monoclinic HfO2 in P2_1/c, complex of tantalum incorporated on the hafnium sublattice and magnesium incorporated on the hafnium sublattice, charge -2, spin 1/2, about C1 symmetry, nucleus: Ta with 7 O at 1.98 to 2.25 Å, part of the defect and with the most spin
functional: HSE06 hybrid DFT
remark: transition-metal guests' couplings missed their lab check; much of the isotropic part may be the PAW potential's error; the PAW potential made test molecules' isotropic parts too large; the orbital term is left out, and may be large; the isotropic part lacks core polarization; in a test radical the isotropic part was over 25% off the all-electron value
A_iso(¹⁸¹Ta): -447 MHz

ordered Hf0.5Zr0.5O2 in Pc, complex of a hydrogen interstitial defect and tantalum incorporated on the hafnium sublattice, polar orthorhombic phase, Hf and Zr in alternate (001) planes, charge +1, spin 1/2, about C1 symmetry, nucleus: Ta with 7 O at 2.01 to 2.31 Å, part of the defect and with the most spin
functional: PBEsol on HSE06 geometries
remark: transition-metal guests' couplings missed their lab check; this charge is never the stable one; much of the isotropic part may be the PAW potential's error; the PAW potential made test molecules' isotropic parts too large; the orbital term is left out, and may be large; the isotropic part lacks core polarization
A_iso(¹⁸¹Ta): -230 MHz